When RbCeIn2I6 in R3 is calculated with r²SCAN+U, the unsigned on-site spin magnetic moment (Ce, w/ SOC) is 1.02 Bohr magnetons and the total spin magnetization with SOC is 0.99 μB per formula unit. When monoclinic CsHgBe2F8 in C2/m, monoclinic is calculated with DFT-r2SCAN, the unsigned on-site spin magnetic moment (Hg, w/ SOC) is 0.31 Bohr magnetons. When monoclinic MgMn2Au8 in C2/m, monoclinic is calculated with DFT-r2SCAN, the unsigned on-site spin magnetic moment (Mn, w/ SOC) is 4.25 Bohr magnetons. We ran r²SCAN+rVV10 on tetragonal Tl2MnSnSe4 in I-42m, tetragonal and found that its unsigned on-site spin magnetic moment (Mn, w/ SOC) is 4.31 Bohr magnetons.